{"formula": "IrRh2Zn", "sg": "#139", "xc": "DFT-r2SCAN", "DOS near EF (about ±0.4 eV) [states/eV per atom]": 0.765}
{"formula": "Co2CuSc4(10-11) surface", "sg": "#166", "case": "11.2 Å thin film", "xc": "DFT-HSE06", "computed energy band gap [eV]": 0.0}
{"formula": "HfPdNiAl", "sg": "P-3m1", "xc": "DFT-PBEsol", "softest optical mode frequency at q = 0 (negative if unstable) [cm-1]": 95.66}
{"formula": "Mg7RuY3", "sg": "#194", "case": "iridium dopant on a ruthenium site, substitution level 1/4", "xc": "DFT-HSE06", "DOS near EF (about ±0.4 eV) [states/eV per atom]": 0.526}
{"formula": "Ac2CoSnO6", "sg": "C2/m", "xc": "r2SCAN+rVV10", "remark": "not the ground state", "computed largest gap near EF [eV]": 1.451, "computed energy separation between the highest filled and lowest empty states [eV]": 1.451}
{"formula": "LiZrMn2Se6", "sg": "P-3m1", "case": "neutral Se vacancy (next to 3 Mn), 30-atom cell, from the pure elements", "xc": "SevenNet-l3i5 (machine-learned potential)", "remark": "doubtful: it includes the strain energy of another functional's geometry", "defect formation energy [eV]": 1.3}
{"formula": "Al2Ga2InSb5", "sg": "#8", "case": "magnesium dopant on a gallium site (site 1 of 2), substitution level 1/6", "xc": "DFT-HSE06", "computed largest gap near EF [eV]": 1.173, "computed energy separation between the highest filled and lowest empty states [eV]": 0.000}
{"formula": "Ca3CoMnO6", "sg": "#167", "case": "neutral antisite cobalt on the manganese sublattice, 44-atom supercell, elemental reference states", "xc": "r2SCAN+rVV10", "remark": "doubtful: it includes the strain energy of another functional's geometry", "defect formation energy [eV]": 3.6}
{"formula": "Ga4ScTa2", "case": "(101) film, ≈13-Å-thick layer with the outermost Ga substituted by Al, indices in the ordered crystal's lattice basis", "xc": "DFT-r2SCAN", "DOS near EF (about ±0.2 eV) [states/eV per atom]": 0.584}
{"formula": "2H-niobium diselenide", "case": "platinum dopant on a niobium site, substitution level 1/8", "xc": "PET-OMat-S (machine-learned potential)", "remark": "doubtful: it includes the strain energy of another functional's geometry", "ΔE_sub [eV]": 2.0}
{"formula": "Ga2RhSr6", "sg": "#157", "case": "lead dopant on a gallium site, substitution level 1/6", "xc": "DFT-r2SCAN", "DOS near EF (about ±0.4 eV) [states/eV per atom]": 0.658}
{"formula": "dihafnium sulfide (Hf2S)", "sg": "#194", "case": "indium dopant on a hafnium site, substitution level 1/16", "xc": "HISS", "DOS near EF (about ±0.4 eV) [states/eV per atom]": 0.252}
{"formula": "VCrMnGe", "sg": "F-43m", "case": "neutral V-on-Mn antisite, 32-atom cell, from the pure elements", "xc": "DFT-r2SCAN", "remark": "doubtful", "defect formation energy [eV]": -0.3}
{"formula": "Br6Ca2Pb", "case": "neutral calcium vacancy in a sheet, supercell size: 27 atoms", "xc": "DFT-PBEsol", "valence band maximum below the vacuum level [eV]": 6.9}
{"formula": "K4AuBr2Cl", "sg": "P2/m", "xc": "HLE17", "computed energy band gap [eV]": 4.0}
{"formula": "Al2Cu(010) surface", "sg": "#11", "case": "5.6 Å thin film", "xc": "BEEF-vdW", "DOS near EF (about ±0.2 eV) [states/eV per atom]": 0.384}